Calculated properties

Formula  Space group  Functional  Remark  E_f [eV atom⁻¹]
TaRhIr2  P4/mmm, #123  SevenNet-0 (machine-learned potential)  -  -0.68
HfTiSe4  I4_1/amd, #141  r2SCAN meta-GGA  -  -1.10
NaZnBO3  C2/c, #15  SevenNet-l3i5+D3(BJ) (machine-learned potential)  -  -1.95
Ni2Cu3  C2/m, #12  DFT-LDA  doubtful: it includes the strain energy of another functional's geometry  0.04